{"formula": "hydroxyl-terminated β-Ga2O3(010), 5.8 terminal OH and 5.8 bridging OH per nm²", "case": "reaction O-H* + O-ZnEt* → (O)2Zn* + C2H6 (later ligand exchange; following O-H* + ZnEt2 → O-ZnEt* + C2H6; the grafted Zn is bonded to one O and two OH of the surface), slab model with a 1.37 nm² lateral cell", "xc": "r2SCAN+rVV10", "Bader net atomic charge on the reacting O atom, transition state [e]": -1.29, "Bader net atomic charge on the reacting H atom, transition state [e]": 0.49, "Bader net atomic charge on the reacting Zn atom, transition state [e]": 1.28, "Bader net atomic charge on the reacting C atom, transition state [e]": -0.37}
{"formula": "fluorinated bixbyite In2O3(111), with 10.1 F per nm²", "case": "etch step *InF3 + HF(g) → *InF3-F + H (on 1 O) (HF splitting its H-F bond), at a site with one In that starts bonded to O at 2.09, O at 2.17, O at 2.29, F at 2.11, F at 2.16 and F at 2.24 Å, 1.78 nm² cell", "xc": "r2SCAN+rVV10", "remark": "the surface has many forms, and lower ones may exist; charges from the smooth valence density", "partial charge (Bader) on the reacting oxygen at the transition state [e]": -1.26, "partial charge (Bader) on the reacting indium at the transition state [e]": 2.09, "partial charge (Bader) on the reacting fluorine at the transition state [e]": -0.75, "partial charge (Bader) on the reacting hydrogen at the transition state [e]": 0.72}
{"formula": "hydroxylated (101) surface of α-cristobalite SiO2, 4.9 OH nm⁻², all single silanols", "case": "reaction O-H* + O-ZrCl3* → (O)2ZrCl2* + HCl (later ligand exchange; following O-H* + ZrCl4 → O-ZrCl3* + HCl; the grafted Zr is bonded to one O and one OH of the surface), slab model with a 1.63 nm² lateral cell", "xc": "r2SCAN+rVV10", "Bader net atomic charge on the reacting O atom, transition state [e]": -1.47, "Bader net atomic charge on the reacting H atom, transition state [e]": 0.48, "Bader net atomic charge on the reacting Zr atom, transition state [e]": 2.53, "Bader net atomic charge on the reacting Cl atom, transition state [e]": -0.54}
{"formula": "bare α-Al2O3(0001)", "case": "etch step COF2(g) → COF (on 1 Al and 1 O) + F (on 1 Al), with the surface's Al-Al, Al-O and Al-O parted (COF2 breaking its C-F bond), 1.37 nm² cell", "xc": "r2SCAN+rVV10", "remark": "charges from the smooth valence density", "partial charge (Bader) on the reacting oxygen at the transition state [e]": -1.54, "partial charge (Bader) on the reacting aluminum at the transition state [e]": 2.48, "partial charge (Bader) on the reacting carbon at the transition state [e]": 2.30, "partial charge (Bader) on the reacting fluorine at the transition state [e]": -0.66}